Simulation summary

At the DFT-PBEsol level, a neutral Se-on-Sn antisite (Se_Sn) in a sheet of Pd₅Se₂Sn (32-atom cell, μi = μi(pure element)) shows a formation energy of 2.49 eV.